YF3(010) slab, ligand transfer F* + TiCl4 → Cl* + TiFCl3, which hands Cl to a top Y atom (originally bonded to 8 F), A = 1.66 nm² per surface cell; r²SCAN+rVV10; new Cl–Y bond length in the product 2.73 Å